Simulation summary

crystal  symmetry  case  theory  minimum Cl-Mo distance [angstrom]  minimum Cl-N distance [angstrom]  Cl offset from the closest perfect-lattice N position (a vacancy) [angstrom]
molybdenum mononitride  Pnma  Cl interstitial, most stable configuration, Cl on the site of a displaced N atom, 6 Mo and 7 N neighboring Cl, host N left off lattice positions  r²SCAN  2.36  2.72  0.02